We ran HISS on L12 Ni₃Pd (space group Pm3̄m, no. 221) and found that its density of electronic states g(E) within roughly 0.2 eV on either side of the Fermi level is 0.302 states/eV per atom, its spin polarisation in the vicinity of the Fermi level is -8.90 %, its Voigt–Reuss–Hill shear modulus is 50.01 GPa, its isotropic Young's modulus in the Voigt–Reuss–Hill (VRH) scheme is 132.6 GPa, its elastic stiffness c11 is 156.7 GPa and its elastic stiffness c12 is 112.2 GPa.
We ran r2SCAN meta-GGA on AlCu₇ (space group Fm3̄m, no. 225) and found that its density of electronic states g(E) within roughly 0.2 eV on either side of the Fermi level is 0.250 states/eV per atom.